{"formula": "hexagonal MoSSe", "sg": "P6₃mc", "case": "+1.6% biaxial strain in the (0001) plane", "xc": "rev-vdW-DF2", "E(ε) − E(0) [meV atom⁻¹]": 7.140, "mean in-plane normal stress in the tension-positive convention [GPa]": 3.589}
{"formula": "Co2SO5", "sg": "C2", "xc": "r²SCAN", "magnetic moment [μ_B/atom]": 0.00}
{"formula": "monoclinic In₄Ga₂PAs₅", "sg": "C2", "xc": "GGA-PBEsol", "cell length a [Å]": 5.898, "lattice constant b [Å]": 17.82, "c-axis lattice parameter [Å]": 5.899, "density ρ [g/cc]": 5.379, "average nearest-neighbor distance ⟨dNN⟩ [Å]": 2.522, "lattice parameter β (conventional cell) [°]": 90.16}
{"formula": "tetragonal RbTlO", "sg": "P4/nmm", "xc": "SevenNet-l3i5+D3(BJ) (machine-learned potential)", "lowest zone-center optical phonon frequency (negative if imaginary) [1/cm]": 26.43}
{"formula": "hexagonal Pd₂Ge", "case": "+1.5% biaxial strain in the (0001) plane", "xc": "GGA-PBEsol", "density of states N(E) averaged over approximately EF ± 0.2 eV [states/eV per atom]": 0.223, "E(ε) − E(0) [meV atom⁻¹]": 1.180, "mean in-plane normal stress in the tension-positive convention [GPa]": 0.996}
{"formula": "cubic diamond (C)", "case": "-1.5% biaxial strain in the (111) plane", "observed": "unstrained C (diamond, Fd-3m): electronic permittivity 5.7 (from n squared), refractive index 2.418 (at 589 nm, mean value); unstrained C (graphite, P63/mmc): size of the birefringence 0.5 (single crystal)", "xc": "GGA-PBE", "lowest zone-center optical phonon frequency (negative if imaginary) [1/cm]": 1299, "direction-averaged optical dielectric constant": 5.820, "static refractive index n(0) averaged over directions": 2.412, "signed birefringence (nε − nω)": 0.039}
{"formula": "monoclinic ZrSnS₄", "sg": "P2/m", "xc": "PBE+D3(BJ)", "GH [GPa]": 21.65, "Young's modulus (Voigt–Reuss–Hill average) [GPa]": 54.05}
{"formula": "rhombohedral Rb₂B₂VO₆", "sg": "R-3m", "xc": "PBE+U", "magnetic moment [μ_B/atom]": 0.09}
{"formula": "tetragonal K₃Co₂Cl₇", "sg": "I4/mmm", "xc": "GGA-PBE", "density ρ [g/cc]": 2.667, "average nearest-neighbor distance ⟨dNN⟩ [Å]": 2.641, "cell length a [Å]": 4.854, "c-axis lattice parameter [Å]": 25.55, "mean Co-site bond distance (CN = 6) [Å]": 2.446}
{"formula": "tetragonal YScP₂", "sg": "P4/mmm", "xc": "LDA", "C33 [GPa]": 247.7, "C44 [GPa]": 48.84}
{"formula": "rutile-type ZrO2", "sg": "P42/mnm", "case": "+2.4% biaxial strain in the (100) plane", "observed": "unstrained ZrO2 (monoclinic, P21/c): density 5.73 g/cm³", "xc": "GGA-PBE", "c-axis lattice parameter [Å]": 3.345, "density ρ [g/cc]": 5.125, "average nearest-neighbor distance ⟨dNN⟩ [Å]": 2.122, "minimum first-shell distance around O [Å]": 2.122, "largest O–ligand distance in the first coordination shell [Å]": 2.140, "out-of-plane strain normal to (100) [%]": -3.016}
{"formula": "monoclinic CdZn₃Se₃Te", "sg": "Cm", "case": "-3.6% uniaxial strain along [010], other dimensions held", "xc": "GGA-PBEsol", "average nearest-neighbor distance ⟨dNN⟩ [Å]": 2.472, "minimum first-shell distance around Se [Å]": 2.429, "largest Se–ligand distance in the first coordination shell [Å]": 2.582}